First-principles data

| Compound | Space group | Method | Formation energy from the elements [eV/atom] |
|---|---|---|---|
| MgCu2SnTe4 | P-42m | r2SCAN | -0.4 |